{"formula": "a-InZnO (In:Zn = 1:5)", "case": "O atom (bonded to 2 In and 2 Zn; 3.74 Å from the defect) at interstitial H (charge +1; as a hydroxyl; nearest metals Zn at 2.2 Å, Zn at 2.3 Å, Zn at 2.4 Å, Zn at 2.5 Å and Zn at 2.6 Å)", "xc": "HSE06 on r2SCAN geometries", "remark": "such values missed their lab check; a learned potential made the glass", "¹⁷O quadrupolar coupling constant C_Q [MHz]": 2.09}
{"formula": "Ta", "sg": "Im-3m", "case": "solute Ir atoms", "xc": "RPBE on r2SCAN geometries", "remark": "the same calculation in r2SCAN missed its lab check on differences between solutes", "equilibrium activation energy for diffusion by the vacancy mechanism, relative to its most stable site [eV]": 4.57}
{"formula": "one Ta atom on free-standing single-layer 1H-MoS2 with 2 S vacancies at nearest separation across the two faces, at +2% (tensile) biaxial strain", "case": "where it lands, in a periodic sheet of 79 atoms", "xc": "HSE06+rVV10 on r2SCAN+rVV10 geometries", "HOMO energy referenced to vacuum at the atom-bearing face [eV]": -5.69, "ε_LUMO relative to E_vac on the atom's side [eV]": -4.46}
{"formula": "V- and N-doped o-ZrO2 (Pca2₁), V on 12.5% of cation sites and N on 6.25% of anion sites", "case": "stress-free, one quasi-random Zr28V4O60N4 cell, uniform polarization reversal through the tetragonal structure", "xc": "DFT (r2SCAN)", "remark": "not checked against measurements; the polar phase is strongly distorted; a more distorted form of the stress-free polar phase is lower", "polarization reversal barrier [meV per formula unit]": 56.2, "energy difference between the reversed and initial states at fixed dopant positions [meV per formula unit]": 35.1, "spontaneous polarization Ps (half the switched charge along c) [μC/cm2]": 34.2}
{"formula": "β-Si3N4(0001) with surface group densities of 6.0 nm⁻² for NH2 and 6.0 nm⁻² for NH", "case": "etch step (*N)2SnF2 + HCl(g) → (*N)SnClF2 + *NH (HCl breaking the Sn-N back bond; once the site has reacted with 1 HF; Sn in place of the reacting Si atom; the site also has a dative bond to *NH2), 1.50 nm² cell", "xc": "r2SCAN+rVV10", "remark": "a proton is already shared or passed in the adsorbed state", "ΔZPE‡ (relative to the adsorbed state) [eV]": -0.16, "zero-point vibrational energy (ZPVE) correction to the pre-reaction adsorption energy [eV]": 0.18}
{"formula": "a-GaZnO (Ga:Zn = 1:5)", "case": "O atom (of a hydroxyl; neighbours Zn at 2.05 Å (which has 4 O), Zn at 2.13 Å (4 O), Zn at 2.47 Å (5 O); H at 0.965 Å; 0.97 Å from the defect) at interstitial H (charge -1; as a hydroxyl; nearest metals Zn at 2.4 Å, Zn at 2.6 Å, Zn at 2.7 Å, Zn at 2.7 Å and Zn at 2.7 Å)", "xc": "DFT (r2SCAN)", "remark": "such values missed their lab check; a learned potential made the glass; metals trap two of the electrons, and in HSE06 such forms are almost never as stable as charge +1; includes a lasting rearrangement of the glass", "¹⁷O quadrupolar coupling constant C_Q [MHz]": -6.94, "electric field gradient asymmetry parameter": 0.45}
{"formula": "F diffusion along the coherent interface of W(001) with TiN(001)", "case": "matched at 1:1 surface cells, rotated by 0°, TiN strained by 5.9% and 5.9%", "xc": "DFT (r2SCAN)", "remark": "this method missed its lab check; an idealized interface; metastable, as the host can rebuild around the defect", "activation enthalpy of diffusion in the [010] direction, including any defect formation enthalpy [eV]": 0.73, "activation enthalpy of diffusion in the [-100] direction, including any defect formation enthalpy [eV]": 0.73, "activation energy in the easiest direction minus the bulk value [eV]": -0.23, "activation energy in the easiest direction minus the bulk value, plus the segregation energy [eV]": -2.34}
{"formula": "ferroelectric LiTaO3", "case": "Fe on the Li site, with the pure elements as reservoirs", "xc": "r2SCAN with HSE06 band edges", "remark": "not checked against measurements", "defect formation energy E^f for a mid-gap Fermi level [eV]": 1.17, "preferred defect charge q with the electron chemical potential at mid-gap [e]": 2}
{"formula": "SiO2(101) (α-cristobalite, 4.9 single silanols/nm²)", "case": "reaction O-H* + TiCp(NMe2)3 → O-Ti(C5H5)(NMe2)2* + HNMe2 (first ligand exchange), 1.63 nm² cell", "xc": "r2SCAN+rVV10", "remark": "this method missed its lab check on barriers; a barrierless path may exist; a higher saddle may lie on the way; the saddle covers only a later part of the step", "ΔE‡ from the start of the reaction path [eV]": 0.25, "transition state energy ETS referenced to the non-interacting reactants [eV]": -1.07}
{"formula": "zircon-type ZrSiO4", "case": "Mn on the Si site", "xc": "hybrid DFT (HSE06)", "remark": "less sure for a partly filled d or f shell; a charge may not be stable; the host's gap may be too narrow; this method missed its lab check", "charge-state transition level (2+/+) referenced to the VBM [eV]": 0.14, "charge-state transition level (2+/+) under the CBM [eV]": 6.32}
{"formula": "Au on Hf's site in amorphous Hf41Si11N48", "case": "mean over sites", "xc": "RPBE on r2SCAN geometries", "remark": "not checked against measurements; a learned potential made the glass; some hops differ from the host atom's; some hops end in hardly any well; sites were chosen for an easy hop of the host's atom", "difference in vacancy-mediated diffusion activation energy from Hf self-diffusion, taken as barrier difference less vacancy binding energy [eV]": -0.62}
{"formula": "the reaction CF3C(O)CO* → CC(CF3)O* + O* on Ir(100)", "xc": "r2SCAN+rVV10//rev-vdW-DF2", "remark": "the same calculation in rev-vdW-DF2 missed its lab check", "intrinsic activation energy of the surface step, from the adsorbed reactant [eV]": 0.96}
{"formula": "reaction Al(N(CH3)2)2(Me-amd)* → Al(N(CH3)2)(Me-amd)* + N(CH3)2* on Al/Cu-terminated θ-CuAl2(101)", "case": "Me-amd: N,N'-dimethylacetamidinate", "xc": "RPBE//rev-vdW-DF2", "remark": "this method puts whole depositions too far uphill", "reaction energy at infinite separation of the adsorbed species [eV]": -0.83}
{"formula": "sinoite (Si2N2O)", "case": "C on the N site next to C on the N site, charge -1, spin 1/2, about C1 symmetry, nucleus: Si with 1 O at 1.64 Å, 2 N at 1.72 to 1.73 Å and 1 C at 1.79 Å, 1.79 Å from the atom with the most spin", "xc": "r2SCAN on HSE06 geometries", "remark": "the isotropic part lacks core polarization", "isotropic ²⁹Si hyperfine parameter A_iso [MHz]": 30.8, "²⁹Si anisotropic HFCC A_aniso (A∥ = A_iso + 2A_aniso) [MHz]": -1.40}
{"formula": "borosilicate glass with an atomic ratio B:Si = 4:15 (modeled as Si30B8O72)", "case": "one N2 molecule, at one cell's bottleneck, in a ring of 8 Si, 2 B and 10 O atoms, centred 1.86 Å from the nearest atom of the undisturbed glass, closest contact N to O 2.54 Å, at the transition state", "xc": "r2SCAN+rVV10", "remark": "the glass is a bond-switching model", "harmonic wavenumber ν̃ of the highest-frequency guest mode in a rigid glass matrix [cm⁻¹]": 2490, "2nd highest harmonic frequency of the guest (host atoms fixed) [cm⁻¹]": 310, "3rd highest harmonic vibrational wavenumber of the guest in the rigid glass [cm⁻¹]": 250, "4th highest harmonic frequency of the guest (host atoms fixed) [cm⁻¹]": 160, "5th highest harmonic frequency of the guest (host atoms fixed) [cm⁻¹]": 90}
{"formula": "the reaction Al(CH3)3Cl* → Al(CH3)2Cl* + CH3* on Rh(100)", "xc": "harmonic transition-state theory on optB88-vdW//rev-vdW-DF2", "remark": "the same calculation in rev-vdW-DF2 missed its lab check on barriers; further bonds break past the saddle", "log₁₀ of the forward rate constant kf (s⁻¹) at 200 °C": 11.9, "log₁₀ of the forward rate constant kf (s⁻¹) at 300 °C": 12.0, "log₁₀ of the forward rate constant kf (s⁻¹) at 400 °C": 12.1, "log10 kb (s⁻¹ per site, unit coverages) at 300 °C": 2.5}
{"formula": "aqueous half-reaction [VO3F]²⁻ + H2O + H⁺ + e⁻ ⇌ [VOF(OH)3]²⁻", "xc": "r2SCAN-D4/SMD//B3LYP-D4 with 12 explicit outer waters", "remark": "the method's mean absolute error on like measurements is 0.30 V", "standard redox potential (vs. SHE) [V]": -0.04}
{"formula": "thermal ALD of RhAl on Al/Rh-terminated RhAl(110) from Rh(acac)(CO)2, then AlH(CH3)2", "case": "doses: 10 Pa for 2 s then 100 Pa for 10 s, with 5 s purges, acac: acetylacetonate", "xc": "a mean-field microkinetic model on rev-vdW-DF2 (worse than guessing on published processes)", "remark": "this model missed its lab check; the model has no sink for the precursor's carbon, so any that stays limits growth; saturation is unsure, as dense layers rebuild the surface; the cycles deposit an excess of the co-reactant's metal, with solid C favoured; not yet steady", "net GPC (Al, 400 °C) [atoms/nm²]": 30, "net GPC (Rh, 400 °C) [atoms/nm²]": 0.00}
{"formula": "reaction Al(CH3)2Cl* → Al(CH3)Cl* + CH3* on Al-terminated Al3Ta(110) precovered with 8.6 CH3 per nm²", "case": "1.4 nm² cell", "xc": "harmonic transition-state theory on r2SCAN+rVV10//rev-vdW-DF2", "remark": "the same calculation in rev-vdW-DF2 missed its lab check on clean surfaces' barriers; the layer has a lower arrangement that the search missed; the layer rearranges into a higher form than its reference, and a lower one may exist; may be too fast, as any rise to the separated fragments isn't counted", "log₁₀ of the forward rate constant kf (s⁻¹) at 200 °C": -20.4, "log₁₀ of the forward rate constant kf (s⁻¹) at 300 °C": -15.2, "log₁₀ of the forward rate constant kf (s⁻¹) at 400 °C": -11.5, "log10 of the unblocked reaction probability per gas-surface encounter at 300 °C (no blocking by the layer)": -27.4}
{"formula": "clean (111) surface of palladium", "case": "Cl atom (in Cl4W; bonded to W, and to Pd of the surface; one of 3 alike) of the adsorbed product of the step WCl5 → WCl4* + Cl*, coverage 0.95 per nm²", "xc": "r2SCAN on r2SCAN+rVV10 geometries", "remark": "the product may have lower forms", "Q_Bader of Cl (ground state) [e]": -0.48, "Bader charge of Cl with the core hole (hole charge included) [e]": 0.00, "gain in QTAIM electron population of the adsorbate due to the core hole (exaggerates the charge transfer)": 0.72, "CLS_max − CLS_min for Cl 2p3/2 over like atoms (initial state) [eV]": 0.07}
{"formula": "θ-Al2O3", "case": "Si on the Al site next to Hf on the Al site, charge -1, spin 1/2, on the Al site with 4 O at a mean 1.77 Å and the Al site with 6 O at a mean 1.93 Å, about Cs symmetry, nucleus: Hf with 6 O at 2.03 to 2.35 Å, part of the defect and with the most spin", "xc": "hybrid DFT (HSE06)", "remark": "hardly checked against measurements for such a metal; the orbital term is left out, and may be large; the isotropic part lacks core polarization", "¹⁷⁷Hf principal hyperfine coupling constant (smallest in magnitude) [MHz]": 42.3, "¹⁷⁷Hf principal hyperfine coupling constant (middle by magnitude) [MHz]": 44.3, "largest-magnitude principal value of the ¹⁷⁷Hf hyperfine tensor [MHz]": 78.4}
{"formula": "4H-SiC", "sg": "P63mc", "case": "vanadium (V, which isn't a vacancy) on Si's site next to interstitial C, 4H polytype, charge +3, Cs symmetry, local vibrational mode: the highest of 4, an asymmetric C-C-C stretch", "xc": "PBEsol at r2SCAN's lattice", "harmonic vibrational wavenumber [cm⁻¹]": 1394}
{"formula": "Si(111), with one CH3 on each top Si atom", "case": "surface C atom (bonded to 3 H, and to F of the adsorbate; 2.5 Å above the adsorbate-free surface's top heavy atom) beside reacted ClF3 (split into ClF (with no bond to the surface), CH3F (with CH3 from the slab, with no bond to the surface) and F (on Si)), coverage 0.87 per nm²", "xc": "r2SCAN on r2SCAN+rVV10 geometries", "remark": "other products may be lower", "Q_Bader of C (ground state) [e]": 0.47, "Bader charge of C with the core hole (hole charge included) [e]": -0.47}
{"formula": "amorphous In2O3 (a-In2O3)", "case": "In atom (bonded to 5 O at 2.07 to 2.28 Å), defect-free, quenched sample 6", "xc": "LAK on r2SCAN geometries", "remark": "such values missed their lab check, which had only other elements; a learned potential made the glass", "C_Q(¹¹⁵In) [MHz]": -189}